PBEsol run on LuYAl2O6 (space group I-42m), on the lattice of LaYAl2O6 finished: mean NN distance = 1.989 Å, average distance from the Lu site to its 12 nearest neighbors = 2.654 Å
PBEsol run on WSSe, 2D form, -1.2% biaxial strain in its plane finished: mean NN distance = 2.436 Å, thickness t measured between outermost atomic centres = 3.273 Å, minimum first-shell distance around Se = 2.514 Å, longest Se bond length in the first coordination shell = 2.514 Å